First-principles data

With r²SCAN+rVV10, we obtain for a C atom (in C3H9OSi; bonded to 3 H and Si; one of 2 alike) of the adsorbed product of the step O-SiMe3* + H2O2 → O-SiMe2(OMe)* + H2O (earlier: SiMe3(NMe2) binds at O-H and loses NMe2 as HNMe2) on silanol-terminated SiO₂ (α-cristobalite, (101) face) with 4.9 single ≡Si–OH sites per nm² (0.61 nm⁻² coverage) (remark: the product may have lower forms) a bond length C-H of 1.09 Å, a bond length C-Si of 1.85 Å and a height above the adsorbate-free surface's top heavy atom of 1.6 Å.